Simulation summary

In3P2As(100) surface (#31), slab thickness = 10.5 Å | hybrid DFT (HSE06) | mean distance to the nearest neighbour: 2.551 Å | distance between the film's outermost nuclei: 9.118 Å | shortest distance between two atoms: 2.510 Å
Sr2Pd2Ga (#71) | DFT (r2SCAN) | volume: 24 Å³/atom
Li2TlMnBr6(100) surface (#2), slab thickness = 10.4 Å | DFT (LDA) | largest spin moment on one atom: 3.669 μB
pyrite-type lead dioxide, Ni on the Pb site, 1-in-8 replacement | DFT (PBEsol) | substitution energy: 2.0 eV